Calculated properties

F$_3$Tl (Im$\bar{3}$, No. 204); r2SCAN with spin–orbit coupling; valence-band spin splitting Δ$_v$ 0.00 meV; valence-band spin-splitting strength α$_v$ 0.00 eV Å; conduction-band spin splitting 0.00 meV; SOC-induced spin-splitting parameter α (conduction band) 0.00 eV Å
C$_{10}$H$_{16}$N$_2$S$_4$ (P$\bar{1}$, No. 2); r2SCAN with spin–orbit coupling; valence-band spin splitting Δ$_v$ 0.00 meV; valence-band spin-splitting strength α$_v$ 0.00 eV Å; conduction-band spin splitting 0.00 meV; SOC-induced spin-splitting parameter α (conduction band) 0.00 eV Å